{"compound": "Cs2CaCd2S4", "space_group": "C2/m", "system": "(010) surface, 8.4 Å film", "method": "HSE12", "calculated band gap [eV]": 2.70}
{"compound": "Cs5HBr4", "space_group": "I4/mmm", "system": "(100) surface, 10.1 Å film", "method": "HISS+SOC", "calculated band gap [eV]": 3.57}
{"compound": "Ir₃ZrY₂(101̄0) surface", "space_group": "P6₃/mmc, #194", "system": "4.9 Å thick layer", "method": "DFT (r2SCAN)", "calculated band gap [eV]": 0.00}
{"compound": "In₂Au₃Pd₄(100) surface", "space_group": "C2/m, #12", "system": "8.3 Å thick layer", "method": "hybrid DFT (HSE06)", "calculated band gap [eV]": 0.00}
{"compound": "beta-Co2As2O7", "space_group": "C2/m", "method": "hybrid DFT (HSE06)", "calculated band gap [eV]": 3.63}
{"compound": "ordered Mg₀.₈Zn₀.₂Y(101) surface", "space_group": "P4/mmm, #123", "system": "10.8 Å thick layer", "method": "hybrid DFT (HSE06)", "calculated band gap [eV]": 0.00}
{"compound": "Na2PtI6", "space_group": "R-3", "method": "HSE06+D3(BJ)", "calculated band gap [eV]": 1.62}
{"compound": "CrCs₂F₆(110) surface", "space_group": "Fm3̄m, #225", "system": "9.4 Å thick layer", "method": "hybrid DFT (HSE06)", "calculated band gap [eV]": 2.86}
{"compound": "Ir₂Y₃Mg", "space_group": "P4/mmm, #123", "method": "hybrid DFT (HSE06)", "calculated band gap [eV]": 0.00}
{"compound": "Zn₂Hg₂CdTe₅(100) surface", "space_group": "I4̄m2, #119", "system": "6.7 Å thick layer", "method": "HISS", "calculated band gap [eV]": 1.98}
{"compound": "GeTe", "system": "(100) film, about 12 Å thick", "method": "hybrid DFT (HSE06)", "calculated band gap [eV]": 0.70}
{"compound": "Yb3LuO4Cl4", "space_group": "Pm", "method": "B3LYP", "remark": "4f levels left out", "calculated band gap [eV]": 6.39}
{"compound": "TaPt2S3Se3", "space_group": "Cm", "system": "sheet, 2 layers", "method": "HISS", "calculated band gap [eV]": 0.00}
{"compound": "RhInF₆", "space_group": "C2/m, #12", "system": "ultrathin sheet, 1-layer-thick film", "method": "r2SCAN-L", "calculated band gap [eV]": 1.87}
{"compound": "AlAgZr", "system": "(100)-oriented film, approximately 11 Å thick", "method": "HISS", "calculated band gap [eV]": 0.00}
{"compound": "Rb2PdH2", "space_group": "I4/mmm", "system": "(001) surface, 19.0 Å film", "method": "HISS", "calculated band gap [eV]": 1.80}
{"compound": "Al₂Ni₂Y(100) surface", "space_group": "I4/mmm, #139", "system": "4.0 Å thick layer", "method": "DFT (r2SCAN)", "calculated band gap [eV]": 0.00}
{"compound": "BaTeO4", "space_group": "P21/c", "method": "sX-LDA", "calculated band gap [eV]": 4.10}
{"compound": "MoW₃S₄Te₄", "space_group": "Cm, #8", "system": "ultrathin sheet, 1-layer-thick film", "method": "hybrid DFT (HSE06)", "calculated band gap [eV]": 1.77}
{"compound": "Cu₃Ni₆Ru₅Co", "space_group": "P31m, #157", "method": "hybrid DFT (HSE06)", "calculated band gap [eV]": 0.00}
{"compound": "RhCs₄O₄(010) surface", "space_group": "C2/m, #12", "system": "9.9 Å thick layer", "method": "HISS", "calculated band gap [eV]": 2.61}
{"compound": "MgSc5Se6", "space_group": "C2/m", "method": "hybrid DFT (HSE06)", "calculated band gap [eV]": 0.00}
{"compound": "Bi₂Sn₂Au₃", "space_group": "C2/m, #12", "method": "r2SCAN+SOC", "calculated band gap [eV]": 0.00}
{"compound": "RaCa2As2", "space_group": "P-3m1", "system": "(10-11) surface, 11.2 Å film", "method": "HISS+SOC", "calculated band gap [eV]": 2.00}
{"compound": "Ge₂Bi₂Se₅", "space_group": "Cm, #8", "method": "GW (G0W0 from HSE06)", "calculated band gap [eV]": 0.60}
{"compound": "Zn₂HgSe₂Te(112̄0) surface", "space_group": "P3m1, #156", "system": "6.3 Å thick layer", "method": "r2SCAN+rVV10", "calculated band gap [eV]": 1.65}
{"compound": "Co2Ge", "system": "(100) film, about 7 Å thick, with Ni for the outermost Co", "method": "HISS", "calculated band gap [eV]": 0.00}
{"compound": "Pd₃Co₃Fe₂(112̄0) surface", "space_group": "P3m1, #156", "system": "5.3 Å thick layer", "method": "DFT (r2SCAN)", "calculated band gap [eV]": 0.00}
{"compound": "RuCrNb₂", "space_group": "P4/mmm, #123", "method": "DFT (PBEsol)", "calculated band gap [eV]": 0.00}
{"compound": "Ga₂SSe₂", "space_group": "Cm, #8", "method": "hybrid DFT (HSE06)", "calculated band gap [eV]": 1.64}
{"compound": "Ga₂Pt₂Ca", "space_group": "P4/nmm, #129", "method": "r2SCAN+rVV10", "calculated band gap [eV]": 0.00}
{"compound": "AlAg₅La₆", "system": "(010)-oriented film, ~8 Å thick ({110} of the parent cubic lattice)", "method": "hybrid DFT (HSE06)", "calculated band gap [eV]": 0.00}